DFT results

hybrid DFT (HSE06) predicts that W2Ru2Cu3Ni [Fmmm] has a bulk modulus B0 of 244 GPa. HSE12s+SOC gives a two-dimensional structure of TaWReS6 [No. 8] (layer number N = 1) a calculated band gap of 1.48 eV. DFT (r2SCAN) gives Cd3HgSeS3 [Amm2] a V/N of 26.5 Å³/atom. hybrid DFT (HSE06) gives Ag5Cu3 [Pmm2] an electronic DOS in a window of about ±0.4 eV centered on the Fermi energy of 0.223 states/eV per atom.